First-principles data

Within PBEsol ΔSCF on r2SCAN+rVV10 geometries, a C atom (bonded to H, O and 2 C) of intact adsorbed AlMe2(OiPr) on SiO2 (amorphous, Si-CH3 coverage 4.1 nm⁻²) (adsorbed at an areal density of 0.69/nm²) (remark: its lab check passed, but had no case like this; one small patch, and a learned potential made the glass) is found to have a core-level C 1s binding energy (from the vacuum level of the adsorbate-free surface, calibrated to one measured line) of 291.67 eV.

Within HSE06 ΔSCF on r2SCAN+rVV10 geometries, a C atom (bonded to H and 2 C) of intact adsorbed acetylacetone (enol) on fluorinated monoclinic HfO2(-111), with 18.3 F per nm² (coverage 0.76 per nm²) (remark: its lab check passed, but had no case like this; the surface is metastable, as it has a lower form; a bond of the surface opens) is found to have a core-level C 1s binding energy (from the vacuum level of the adsorbate-free surface, calibrated to one measured line) of 292.05 eV.

Within HSE06 ΔSCF on r2SCAN+rVV10 geometries, a C atom (bonded to 3 C and Pt) of intact adsorbed Pt(MeCp)Me3 on bare amorphous InGaZnO4 substrate (adsorbed at an areal density of 0.86/nm²) (remark: its lab check passed, but had no case like this; one small patch, and a learned potential made the glass) is found to have a core-level C 1s binding energy (from the vacuum level of the adsorbate-free surface, calibrated to one measured line) of 291.21 eV.

A C atom (bonded to 2 H and 2 C) of intact adsorbed EtCOOH on bare Ir(111) (coverage 0.98 per nm²) was studied in r2SCAN ΔSCF on r2SCAN+rVV10 geometries (remark: its lab check passed, but had no case like this; the hole is probably overscreened in this small cell; a charge-transfer final state, so the main line may lie higher), where its core-level C 1s binding energy (from the Fermi level, calibrated to one measured line) equals 285.64 eV.

A C atom (bonded to 2 H and 2 C) of intact adsorbed EtCOOH on clean (110) surface of tungsten (adsorbed at an areal density of 0.88/nm²) was studied in RPBE ΔSCF on r2SCAN+rVV10 geometries (remark: its lab check passed, but had no case like this), where its core-level C 1s binding energy (from the Fermi level, calibrated to one measured line) equals 285.04 eV.

Within r2SCAN ΔSCF on r2SCAN+rVV10 geometries, a C atom (bonded to 3 H and C) of intact adsorbed BuSH on bare TiSi2 (001) substrate (C54 phase) (adsorbed at an areal density of 0.64/nm²) (remark: its lab check passed, but had no case like this; the thin slab distorts; the surface is metastable, as it has a lower form) is found to have a core-level C 1s binding energy (from the Fermi level, calibrated to one measured line) of 285.48 eV.

Within r2SCAN ΔSCF on r2SCAN+rVV10 geometries, a C atom (in C9H15Pt; bonded to H, 2 C and Pt, and to Ru of the surface; C-C 1.46 to 1.48 Å, C-Pt 2.42 Å, C-surface Ru 2.24 Å; one of 2 alike) of the adsorbed product of the step Pt(MeCp)Me3 → C9H15Pt* + H* (Pt(MeCp)Me3 dissociates at a C-H bond of the ring's methyl) on clean (0001) surface of ruthenium (adsorbed at an areal density of 0.99/nm²) (remark: its lab check passed, but had no case like this; the product may have lower forms) is found to have a core-level C 1s binding energy (from the Fermi level, calibrated to one measured line) of 284.64 eV.

A C atom (bonded to O and 2 C, and to Ge of the surface) of intact adsorbed acetylacetone (enol) on bare Ge(100), with buckled dimers (p(2×2)) (coverage 0.78 per nm²) was studied in PBEsol ΔSCF on r2SCAN+rVV10 geometries, where its core-level C 1s binding energy (from the vacuum level of the adsorbate-free surface, calibrated to one measured line) equals 290.38 eV.

A C atom (bonded to H and 2 C; one of 2 alike) of intact adsorbed benzotriazole on Si(100)-p(2×2) (clean, buckled dimers) (adsorbed at an areal density of 0.85/nm²) was studied in PBEsol ΔSCF on r2SCAN+rVV10 geometries (remark: its lab check passed, but had no case like this; less sure, as electrons probably drifted into a level that the hole pulls down), where its core-level C 1s binding energy (from the vacuum level of the adsorbate-free surface, calibrated to one measured line) equals 290.13 eV.

Within RPBE ΔSCF on r2SCAN+rVV10 geometries, a C atom (bonded to 3 H and C) of intact adsorbed BuNH2 on bare TiN(100) (coverage 0.86 per nm²) (remark: its lab check passed, but had no case like this; the hole is probably overscreened in this small cell) is found to have a core-level C 1s binding energy (from the Fermi level, calibrated to one measured line) of 286.19 eV.

Within r2SCAN ΔSCF on r2SCAN+rVV10 geometries, a C atom (in C8H10O2Ru; bonded to 3 H and C; one of 2 alike) of the adsorbed product of the step Ru(dmbd)(CO)3 → Ru(dmbd)(CO)2* + CO* (dmbd = 2,3-dimethylbutadiene) on clean (110) surface of molybdenum (adsorbed at an areal density of 0.89/nm²) (remark: its lab check passed, but had no case like this; the product may have lower forms; a charge-transfer final state, so the main line may lie higher) is found to have a core-level C 1s binding energy (from the Fermi level, calibrated to one measured line) of 284.85 eV.

A C atom (bonded to H, O and 2 C; C-O 1.41 Å, C-C 1.52 Å) of intact adsorbed Ti(OiPr)4 on hydroxylated α-Al2O3(0001) surface with 15.3 bridging OH groups per nm² (adsorbed at an areal density of 0.73/nm²) was studied in HSE06 ΔSCF on r2SCAN+rVV10 geometries (remark: its lab check passed, but had no case like this), where its core-level C 1s binding energy (from the vacuum level of the adsorbate-free surface, calibrated to one measured line) equals 291.64 eV.